Within HSE06, Ir in an interstitial position (Irᵢ) in beta-silicon nitride (charge 0, spin 1/2, about C1 symmetry, nucleus: Ir with 3 N at 2.23 to 2.43 Å and 1 Si at 2.34 Å, part of the defect and with the most spin) (remark: transition-metal guests' couplings missed their lab check; much of the isotropic part may be the PAW potential's error; the PAW potential made test molecules' isotropic parts too large; the orbital term is left out, and may be large; the isotropic part lacks core polarization; in a test radical the isotropic part was over 25% off the all-electron value) is found to have a ¹⁹³Ir A-tensor principal component of least magnitude of 85.1 MHz, a principal ¹⁹³Ir hyperfine coupling constant (second largest in magnitude) of 120 MHz and a principal ¹⁹³Ir hyperfine coupling constant (largest in magnitude) of 137 MHz.

The Si-W pair (Si_{Hf}–W_{Hf}) in m-hafnium oxide (charge -1, spin 1/2, about C1 symmetry, nucleus: Si with 3 O at 1.67 to 1.70 Å, part of the defect, 4.2 Å from the atom with the most spin) was studied in DD-PBE0 on HSE06 geometries (remark: may be spin-contaminated; the isotropic part lacks core polarization), where its isotropic HFCC of ²⁹Si equals 1739 MHz and its anisotropic ²⁹Si hyperfine constant b (A∥ = a + 2b) equals 58.8 MHz.

Within HSE06-D3(BJ)//r2SCAN+rVV10, the reaction CoCl* + F* + SiCl4(g) → CoCl2* + SiFCl3(g) at a top Co atom (originally bonded to 5 F) on (110) CoF₂ (1.25 nm² cell) (remark: not checked against measurements; a structure isn't fully relaxed) is found to have a ligand-uptake reaction energy of -0.76 eV.

Within PBEsol ΔSCF on r2SCAN+rVV10 geometries, a Cl atom (bonded to In) of intact adsorbed InCl3 on Ir(111)-(2×2)-O (θ = 1/4, fcc sites) (coverage 0.98 per nm²) (remark: its lab check passed, but had no case like this; partly dissociated, with a bond stretched by over 18%) is found to have an EB(Cl 2p3/2) (EF = 0, calibrated to one experimental line) of 197.80 eV.

Within rev-vdW-DF2, SiH₂I₂ adspecies on the Si termination of Mo₅Si₃(110) (remark: some starts fell apart, so it may be short-lived) is found to have a ΔE_ZPE,ads of -0.01 eV, a net QTAIM charge on the adsorbate of -0.45 e, a work-function difference between the surface with and without the adsorbate, one adsorbate per 1.01 nm² of -0.56 eV and a largest harmonic frequency of the adsorbed species of 2110 1/cm.

An O atom (bonded to 1 Ga and 2 Zn; 3.44 Å from the defect) at an O vacancy (charge +2; the missing O was bonded to 2 Ga and 1 Zn; nearest metals Zn at 2.5 Å, Ga at 2.9 Å, Ga at 2.9 Å, Zn at 2.9 Å and Ga at 3.1 Å) in amorphous Ga-Zn oxide (Ga:Zn = 1:1) was studied in HSE06 on r2SCAN geometries (remark: such values missed their lab check; a learned potential made the glass; includes a lasting rearrangement of the glass), where its nuclear quadrupole coupling constant C_Q of ¹⁷O equals 5.46 MHz.

Within DD-r2SCAN, an Ir dopant on a Ga site (Ir_{Ga}) in β-gallium oxide (on the Ga site with 6 O neighbours at a mean 2.00 Å, net spin 2 μB at charge +2 and 1 μB at charge +1) (remark: the host also self-traps holes; such barriers missed their lab check, and real ones can be far lower) is found to have a classical hole capture barrier at charge +1 from the configuration coordinate diagram of 0.21 eV and a ΔEb for h⁺ capture (Marcus), initial charge state +1 of 0.20 eV.

A surface Zr atom (bonded to 6 O, and to N of the adsorbate; 1.4 Å below the adsorbate-free surface's top heavy atom; one of 2 alike) beside intact adsorbed Zr(NEtMe)4 on hydroxylated m-ZrO₂(1̄11) slab with 4.5 bridge-bonded OH per nm² of surface (coverage 0.75 per nm²) was studied in r2SCAN on r2SCAN+rVV10 geometries (remark: a bond of the surface opens), where its Zr Bader charge (ground state) equals 2.65 e, its Zr Bader charge (core-hole state, incl. hole charge) equals 2.67 e and its range of initial-state Zr 3d5/2 core-level shifts among like atoms (max − min) equals 0.33 eV.

Within r2SCAN+rVV10, the reaction O-Pd(acac)* + H2 → O-PdH* + Hacac (co-reactant's ligand exchange; following O-H* + Pd(acac)2 → O-Pd(acac)* + Hacac; the grafted Pd is bonded to one O and one OH of the surface) on low-cristobalite SiO₂(101) carrying 4.9 single (Q³) SiOH groups per 100 Å² (1.63 nm² cell) (remark: charges from the smooth valence density) is found to have a Bader charge QB (reacting Pd, TS) of 0.95 e.

Within PBEsol ΔSCF on r2SCAN+rVV10 geometries, a surface Ti atom (bonded to 9 Ti, and to F, O and 2 C of the adsorbate; 0.1 Å above the adsorbate-free surface's top heavy atom) beside reacted hexafluoroacetylacetone (enol) (split into C5HF4O2 (on Ti), 2 × F (on Ti) and H (on Ti)) on pristine Ti(0001) (coverage 0.84 per nm²) (remark: its lab check passed, but had no case like this; other products may be lower) is found to have an EB(Ti 2p3/2) (EF = 0, calibrated to one experimental line) of 454.02 eV and a Ti 2p3/2 core-level shift with respect to the substrate line of 0.28 eV.

Within harmonic transition-state theory on r2SCAN+rVV10//rev-vdW-DF2, the reaction cyclo[C(CHCH2)CHCHCHCH]* → cyclo[C(CHCH)CHCHCHCH]* + H* on Rh(100) (remark: the same calculation in rev-vdW-DF2 missed its lab check on barriers) is found to have a base-10 logarithm of the forward reaction rate constant in s⁻¹ at 200 °C of 9.1, a base-10 logarithm of the forward reaction rate constant in s⁻¹ at 300 °C of 9.8, a base-10 logarithm of the forward reaction rate constant in s⁻¹ at 400 °C of 10.2 and a lg(k_rev/s⁻¹) at 300 °C, site-normalised, unit coverages of 8.1.

An O atom (bonded to 2 Ga and 1 Zn; 2.68 Å from the defect) at an O vacancy (charge 0; the missing O was bonded to 2 In and 1 Zn; nearest metals In at 1.7 Å, In at 1.9 Å, Zn at 2.0 Å, Zn at 2.9 Å and Ga at 3.6 Å) in amorphous In-Ga-Zn oxide (In:Ga:Zn = 2:1:2) was studied in r²SCAN (remark: such values missed their lab check; a learned potential made the glass), where its nuclear quadrupole coupling constant C_Q of ¹⁷O equals 6.14 MHz and its quadrupole asymmetry parameter η equals 0.53.